Simulation summary

1. reaction CH3OH* → CH3* + OH* on Ru(10-15) precovered with 2.4 Me-amd per nm², 1.69 nm² cell, Me-amd: N,N'-dimethylacetamidinate: harmonic transition-state theory on RPBE//rev-vdW-DF2 log10 kb (s⁻¹ per site, unit coverages) at 300 °C -3.2, log₁₀ of the reaction probability per gas-surface collision at 300 °C, without blocking by the layer -16.8